Computed values

Calculations on tetragonal Ca$_{2}$Pt$_{3}$Ga$_{4}$Sn in P-4m2 with DFT-r2SCAN yield a resistivity–mean free path product along the worst axis of 36.6 ×10⁻¹⁶ Ω m².

With r²SCAN+rVV10, we obtain for monoclinic AuSn$_{2}$Se$_{4}$ in Cc a nearest-neighbour Au–Se distance of 2.44 Å and a nearest-neighbour Sn–Se distance of 2.75 Å.

Calculations on monoclinic FrGaS$_{2}$ in C2/c with r²SCAN+rVV10 yield an average Bader volume of Fr of 43.0 Å^3, an average Bader volume of Ga of 12.2 Å^3 and an average Bader volume of S of 34.8 Å^3.

With DFT-r2SCAN, we obtain for tetragonal HfZr$_{4}$Cu in P4/mmm a Cu quadrupolar coupling constant C$_{Q}$ (absolute value) of 15.3 MHz and a highest nuclear quadrupole resonance frequency of copper of 7.64 MHz.